Simulation summary

[HSE12s] praseodymium aluminum nickel oxide Pr2AlNiO6 (R-3) (remark: doubtful: the run may have ended in a false, metastable or unconverged electronic or spin state): largest local magnetic moment (spin contribution) = 1.745 μB
[OFR2] W-Pt compound WPt3 (Pm-3m), at the lattice parameters of WNi3: density of states within about 0.2 eV of the Fermi energy = 1.069 states/eV per atom, ⟨vF⟩ = 4.185 10⁵ m/s
[HSEsol] zinc-blende CdS (F-43m): theoretical band gap Eg = 1.96 eV [observed: band gap 2.42 eV (sphalerite, 298 K)]
[r²SCAN+D4] Ga2SbBi (I-42d): density of states within about 0.4 eV of the Fermi energy = 0.043 states/eV per atom
[PBEsol] SnGe (P-3m1), at 4 GPa: lowest optical-branch frequency at the BZ center (negative for an imaginary mode) = 20.36 cm⁻¹
[PBEsol] AsGe3NbTa (Cm): enthalpy of formation = -0.17 eV atom⁻¹
[PET-OMat-S (machine-learned potential)] HfAgGa (P-6m2): V/N = 18.2 Å³ per atom
[HSE06] Rb2H2Te (C2/c): theoretical Eg^dir = 3.990 eV